HSE run on monoclinic ZrO2, (C_O–F_O) defect complex, charge 0, spin 1/2, on the O site with 4 Zr at a mean 2.21 Å and the O site with 3 Zr at a mean 2.09 Å, about C1 symmetry, nucleus: Zr with 6 O at 2.08 to 2.26 Å and 1 C at 2.27 Å, 2.27 Å from the atom with the most spin (remark: this charge is never the stable one; the isotropic part lacks core polarization) finished: axial ⁹¹Zr hyperfine coupling b (A∥ = a + 2b) = -7.75 MHz